DFT results

| formula | space group | method | interband contribution to ε$_{2}$ at 3 eV | interband contribution to ε$_{2}$ at 5 eV |
|---|---|---|---|---|
| Ga3 Mg2 Pd4 | C2/m, monoclinic | r2SCAN | 6.7 | 6.9 |